Calculated properties

| Compound | Space group | System | Method | Remark | Result | experiment |
|---|---|---|---|---|---|---|
| rhombohedral Br1 Mo3 S3 | No. 148 | neutral Mo vacancy (V_Mo), periodic cell with 28 atoms | HSE | - | density of states within about 0.4 eV of the Fermi energy 0.248 states/eV per atom | - |
| hexagonal Ge1 Mn3 | No. 194 | Be substitutional on Ge (Be_Ge), 25% Be doping | PBEsol+DMFT | - | max. long-lived d moment (PM state) 1.554 Bohr magnetons; largest instantaneous d-shell moment m_inst 2.426 Bohr magnetons | - |
| tetragonal Ba4 Bi3 K1 O1 | No. 140 | neutral Ba vacancy (V_Ba) (site 2 of 2), periodic cell with 36 atoms | HSE | doubtful: a hybrid seldom loses a moment, so this one has probably kept a false state from its start | calculated widest DOS gap near the Fermi level EF 0.703 eV; total spin magnetic moment of the cell 0.000 Bohr magnetons; maximum local spin moment 0.173 Bohr magnetons | - |
| A15 Ti₃Ir | - | - | N12 | - | density of states within about 0.4 eV of the Fermi energy 1.373 states/eV per atom | - |
| tetragonal Mo1 N1 Ta1 | No. 129 | Li substitutional on Mo (Li_Mo), 1 out of 8 | DFT-LDA | - | density of states within about 0.4 eV of the Fermi energy 0.363 states/eV per atom | - |
| monoclinic Al1 N6 Sc4 Y1 | No. 10 | neutral N vacancy (V_N) (site 4 of 4), periodic cell with 24 atoms | r²SCAN | - | mean outward NN displacement Δr around the defect 0.067 angstrom; maximum host-atom displacement Δr_max 0.133 angstrom | - |
| cubic Ca3 O4 Sr1 | No. 221 | Na substitutional on Sr (Na_Sr), 1 out of 4 | r²SCAN | - | lattice parameter a 4.868 angstrom; ⟨dNN⟩ (dopant site, 6-fold coordination) 2.430 angstrom; ΔV_atom/V_atom -2.039 % | - |
| Ta3MoAsP3 | Amm2 | - | DFT-LDA | doubtful: it includes the strain energy of another functional's geometry | formation energy from the elements -0.83 eV atom⁻¹ | - |
| BaCoO2 | P3121 | (10-10) surface, 6.6 Å film | PBEsol+DMFT | - | max. long-lived d moment (PM state) 2.842 Bohr magnetons; largest instantaneous d-shell moment m_inst 2.873 Bohr magnetons | - |
| orthorhombic Ag1 In1 S1 Te1 | No. 24 | Al substitutional on In (Al_In), 1 out of 8 | HSE | - | calculated widest DOS gap near the Fermi level EF 1.263 eV; calculated E_gap (HOMO-LUMO) 1.263 eV | - |
| orthorhombic N2 Nb3 Ta1 Zr2 | No. 74 | - | r²SCAN | - | mean atomic volume 15.4 Å³ per atom | - |
| tetragonal F6 Mg1 Ra2 (1 0 0) surface | No. 139 | 6.1-Å-thick slab | HSE | - | ⟨dNN⟩ 2.231 angstrom; slab thickness between the outermost nuclei 6.078 angstrom; shortest interatomic distance 1.910 angstrom | - |
| tetragonal In1 O4 P1 | No. 141 | neutral P vacancy (V_P), 36-atom host supercell, chemical potentials taken from the elemental phases | r²SCAN | - | formation energy E_f 12.90 eV | - |
| rhombohedral Ca2 Rh3 Zn1 | No. 166 | Li substitutional on Zn (Li_Zn), 1 out of 4 | r²SCAN+SOC | - | density of states within about 0.4 eV of the Fermi energy 0.815 states/eV per atom | - |
| CrSeBr | - | S substituting for Se in a sheet, 1 in 12 | GGA-PBEsol | - | substitutional energy -0.38 eV | - |
| ZnBi2MnO6 | R3 | Hg substituting for Zn, 1 in 4 | GGA-PBEsol | - | total spin magnetic moment of the cell 12 Bohr magnetons; maximum local spin moment 2.465 Bohr magnetons | - |
| LiMnPO5 | P-1 | neutral Mn vacancy (site 2 of 2), 32-atom cell | AM05+U | doubtful | maximum local spin moment 2.872 Bohr magnetons | - |
| Ru1 Si2 Sr1 | - | (010)-cut slab, roughly 8 angstroms thick, using the ordered phase's crystallographic axes, outermost ruthenium atoms replaced by cobalt | HSE | - | calculated Eg 0.00 eV | - |
| orthorhombic Pb5 Se3 Te2 | No. 71 | - | SCAN+rVV10 | doubtful: it includes the strain energy of another functional's geometry | formation energy from the elements -0.47 eV atom⁻¹ | - |
| ZnSnGe2O7 | C2 | neutral O vacancy (site 1 of 4), 33-atom cell | AK13 | - | calculated widest DOS gap near the Fermi level EF 2.945 eV; calculated E_gap (HOMO-LUMO) 2.945 eV | - |
| Co2Al5 | R-3m | (11-20) surface, 5.5 Å film | GGA-PBEsol | - | calculated Eg 0.00 eV | - |
| tetragonal Bi1 Ga1 Ge2 | No. 122 | - | HSEsol | - | density of states within about 0.2 eV of the Fermi energy 0.041 states/eV per atom | - |
| tetragonal As1 Ti2 (0 0 1) surface | No. 139 | 21.1-Å-thick slab | r²SCAN | - | WF 3.12 eV | - |
| tetragonal La5 Sn1 Zn2 | No. 140 | In substitutional on Zn (In_Zn), 1 out of 8 | r²SCAN | - | substitutional energy -0.71 eV | - |
| monoclinic Ge4 Mo3 Si4 Ta1 | No. 6 | neutral Si vacancy (V_Si) (next to 2 Ge, 2 Mo, 2 Si and 2 Ta), 24-atom host supercell, chemical potentials taken from the elemental phases | TM | doubtful: it includes the strain energy of another functional's geometry | formation energy E_f 3.44 eV | - |
| trigonal Au1 In2 Ni1 Pd1 (112̄0) surface | No. 156 | 6.5-Å-thick slab | vdW-DF-C09 | - | WF 4.41 eV | - |
| rhombohedral La2 O3 | No. 167 | - | r²SCAN+D4 | - | formation energy from the elements -3.69 eV atom⁻¹ | La2 O3 (P-3m1): formation enthalpy = -1794.1 kJ/mol, or -3.7189 eV/atom (298 K) |
| tetragonal Ag2 Ti1 V3 Zr6 | No. 107 | - | GGA-PBEsol | doubtful | mean atomic volume 18.6 Å³ per atom | - |
| hexagonal C2 Hf4 Sb1 Zn1 | No. 187 | neutral Hf vacancy (V_Hf) (site 2 of 2), periodic cell with 32 atoms | r²SCAN | - | density of states within about 0.4 eV of the Fermi energy 0.435 states/eV per atom | - |
| orthorhombic B2 Cs1 O6 Ta1 | No. 31 | Hf substitutional on Ta (Hf_Ta), 1 out of 4 | GGA-PBEsol | - | total spin magnetic moment of the cell 1 Bohr magnetons; maximum local spin moment 0.358 Bohr magnetons | - |
| Mg4Rh3Ni | R-3m | - | r²SCAN+rVV10 | - | density of states within about 0.4 eV of the Fermi energy 0.510 states/eV per atom | - |
| rhombohedral Al1 C1 Zr2 | No. 166 | neutral Zr vacancy (V_Zr), 28-atom host supercell, chemical potentials taken from the elemental phases | TM | doubtful: it includes the strain energy of another functional's geometry | formation energy E_f 5.80 eV | - |